OH-terminated amorphous HfO2 (6.7 OH nm⁻²), reaction O-H* + HfCl4 → O-HfCl3* + HCl at a full inhibitor layer of trimethoxy(propyl)silane (bound by Si(nPr)(OMe)3 + H* → SiC5H13O2* + CH4O; 2.5 per nm²), 1.19 nm² cell
functional: rev-vdW-DF2//r2SCAN+rVV10
remark: not checked against measurements; from a constrained structure, not a true saddle; one patch of a glass that a learned potential made; the true top may be higher
TS energy relative to separated reactants: 0.80 eV
Ea from the adsorbed state: 1.66 eV
inhibitor-induced shift in transition-state energy (inhibited minus uninhibited surface, each at its best site): 2.11 eV

rearranged NH2- and NH-terminated amorphous Si3N4 surface at an adsorbed HF coverage of 3.4 nm⁻², removal of one surface atom as NH3(g), 1.16 nm² cell
functional: HSE06//r2SCAN+rVV10
remark: not checked against measurements; a rebuilt layer, which a real surface needn't reach; an upper bound; one patch of a glass that a learned potential made
E_removal (easiest site found, any ligands from the surface): 1.14 eV

CuAu-ordered GaAlAs2 in P-4m2, point defect Na_Ga, an ordered alloy
functional: r²SCAN
closest sodium–arsenic distance, charge state -1: 2.66 Å
distance of the Na atom from the lattice site, charge -1: 0.20 Å

reaction SeOF2⁺(g) → SeOF⁺(g) + F(g)
functional: ωB97M-V//ωB97X-D3(BJ)
remark: not checked against measurements
dissociation energy at 0 K: 1.78 eV

amorphous phase of In-Ga-Zn-O with 2:1:1 cation stoichiometry, Ga atom (with a share of the trapped electrons; neighbours O at 1.85, 1.87 and 1.96 Å; nearest metal In at 2.74 Å; 3.33 Å from the defect) at interstitial H (charge -1; as a hydroxyl; nearest metals In at 2.5 Å, In at 2.7 Å, Zn at 2.7 Å, In at 2.8 Å and Ga at 3.0 Å)
functional: r²SCAN
remark: such values missed their lab check; a learned potential made the glass; metals trap two of the electrons, and in HSE06 such forms are almost never as stable as charge +1; includes a lasting rearrangement of the glass; the sign means little, as η is near 1
nuclear quadrupole coupling constant C_Q of ⁷¹Ga: -15.7 MHz
ηQ: 0.96

InAs (F-43m) with Se on 1.56% of the As sites (2.8×10²⁰ cm⁻³), periodic array of neutral dopants, at the undoped r2SCAN+rVV10 lattice, no spin-orbit coupling
functional: LAK on r2SCAN geometries
remark: not checked against measurements
Fermi velocity relative to that of the undoped band, corrected for supercell zone folding: 0.98
retained spectral weight (unfolded band, Fermi surface): 97 %
site-projected band weight on Se (Fermi surface): 2.0 %
contribution of the replaced host atom to the band at the Fermi surface before doping: 0.6 %

reaction Al(Cp)* → Al* + (Cp)* on Al/Rh-terminated RhAl(110)
functional: harmonic transition-state theory on optB88-vdW//rev-vdW-DF2
remark: the same calculation in rev-vdW-DF2 missed its lab check on barriers; DFT didn't follow the whole path
log10 kf(200 °C) in s⁻¹: 1.6
log10 kf(300 °C) in s⁻¹: 3.4
log10 kf(400 °C) in s⁻¹: 4.7
log10 of the reverse rate coefficient in s⁻¹ per surface site at 300 °C, for unit coverages of the reacting species: 10.3
log10 of the reactive sticking probability at 300 °C: 0.0

amorphous In-Zn oxide (In:Zn = 1:1), O atom (bonded to 2 In and 2 Zn; 3.74 Å from the defect) at an O vacancy (charge +2; the missing O was bonded to 4 In; nearest metals In at 1.8 Å, In at 2.3 Å, In at 2.7 Å, In at 2.7 Å and In at 3.4 Å)
functional: r²SCAN
remark: not checked against measurements; a learned potential made the glass; the structure isn't a minimum in HSE06; includes a lasting rearrangement of the glass; without the cell's charged background, about 0.2 eV higher per unit of positive charge; with the core hole its sign may differ
initial-state O 1s core-level shift (CLS) from the mean O binding energy in the defect-free film: 0.05 eV
defect-induced initial-state shift in the O 1s binding energy of the same atom: -0.04 eV

two H at a single O vacancy site in amorphous In Ga Zn oxide with In, Ga and Zn in the atomic ratio 3:1:1, mean over sites
functional: HSE
remark: a learned potential made the glass; not checked against measurements
ΔE_fill per H from H2 gas, empty vacancy q = 0, filled vacancy q = 0, EF at CBM (negative = energetically favourable): 0.23 eV
ΔE_fill per H from H2 gas, empty vacancy q = +2, filled vacancy q = 0, EF at CBM (negative = energetically favourable): 0.39 eV

O interstitial near the amorphous HfO2/amorphous InGaZn4O7 interface, 1.9 Å into the amorphous HfO2 from interface 1, bonded to 2 Hf + 1 O at charge +2, bonded to 4 Hf at charge -2
functional: TASK
remark: one site in one model; the glass itself may hold the carrier; the same calculation in HSE06 missed its lab check
Et − Ev (+1/0), a-InGaZn4O7: 0.18 eV
Et − Ev (0/-2), a-InGaZn4O7: 0.85 eV

reaction Ni(dmap)2(g) + 2/3 Si3H8(g) → NiSi2(s) + CH3N(CH3)CH2C(CH3)O(g) + CH3CHCH2(g) + CH3NCH2(g) + 8/3 H2(g) + H2O(g), dmap: 1-dimethylamino-2-propoxide
functional: CCSD(T) with measured sublimation enthalpies and rev-vdW-DF2's formation energy of the solid
reaction enthalpy at 298 K: 0.02 eV

Ir in Fm-3m, Pd on Ir's site at the coherent twin boundary on (111)
functional: r²SCAN
Bader charge of Pd at the site nearest the fault plane: 0.03 e
d_min(Pd–X) at the site nearest the fault plane, X = any neighboring atom: 2.737 Å
net atomic charge of Pd from Bader analysis, far from the fault: 0.05 e
shortest bond length of Pd in the bulk-like region away from the fault: 2.737 Å
relaxation volume Ω_rel in the bulk-like region distant from the fault: 0.5 Å³

OH-terminated amorphous SiO2 (4.1 OH nm⁻²), reaction O-H* + Ru(tmm)(CO)3 → O-Ru(CO)3(tmm·H)* (Ru(tmm)(CO)3 = tricarbonyl(trimethylenemethane)ruthenium) at a full inhibitor layer of 1,2,4-triazole (bound by triazole + OH* → C2H2N3* + H2O; 3.4 per nm²), 1.45 nm² cell, gas at 10 Pa
functional: transition-state theory on rev-vdW-DF2//r2SCAN+rVV10
remark: not checked against measurements; an unconfirmed saddle; one patch of a glass that a learned potential made; the product can fall back, so it assumes a further step that takes 1 s; the slab has a lower form; with estimated vibrations
log10 of the site-normalized net reaction rate in s⁻¹ at 150 °C, with competing channels neglected: -36.7
log10 of the site-normalized net reaction rate in s⁻¹ at 250 °C, with competing channels neglected: -32.4
log10 of the site-normalized net reaction rate in s⁻¹ at 350 °C, with competing channels neglected: -29.5

the second transition state in the aqueous cleavage of the Si-O bond of Si(NH2)(OH)2-OSiH3 (a cluster model of silicon oxynitride) by HF2⁻, 3 further explicit waters, etchant at 1 mol/L, associative path; at this point: Si-F forms
functional: B3LYP-D4/C-PCM
Si-O bond distance (bond to the leaving group): 1.704 Å
imag. freq. (abs. value): 81 cm-1
Si···F distance for the bond being formed: 2.704 Å
attack angle relative to the bond to the leaving group: 79 °

CCHCCHCO* → CHCCHC* + CO* on Ni(111)
functional: optB88-vdW//rev-vdW-DF2
remark: not checked against measurements
surface reaction energy ΔE, each adsorbate in its own cell: -0.69 eV

TiO2:Er (rutile, 2 Er_Ti + 1 V_O in 8 f.u.), lowest arrangement found, stress-free, space group Imm2, the ideal rutile cell's axes a ≤ b
functional: PBEsol on r2SCAN+rVV10 geometries
remark: this method missed its lab check
electronic dielectric constant along a: 5.40
b-axis optical permittivity: 5.40
cc component of the high-frequency dielectric tensor ε∞: 5.96